Within r2SCAN meta-GGA, a Ga2 Mg1 S4(100) slab (C2/c) (top layer S, then half a plane of S, S, Ga, 2 Ga, half a plane of S and 2 S) is found to have a specific surface energy of 0.30 J/m2.
Within r²SCAN with HSE06 band edges, a vacancy on the Ga sublattice in ordered Ga0.5Al0.5P (P-4m2) (remark: further charges may be stable) is found to have a (-3/-2) CTL above the VBM of 1.71 eV and a (-3/-2) CTL below the CBM of 0.58 eV.
a L10 CoPt(100) slab (top layer half a plane of Co, then Pt) was studied in r2SCAN meta-GGA, where its displacement of surface cobalt atoms away from the middle of the slab equals -0.28 Å.
Within r2SCAN meta-GGA, a Heusler TbAg2In(100) slab (top layer 2 Ag, then TbIn and, on the other side, top layer TbIn, then 2 Ag) is found to have a mean surface energy γ of 1.24 J/m2 and a tensile surface stress averaged over both faces and all in-plane directions of 1.9 N/m.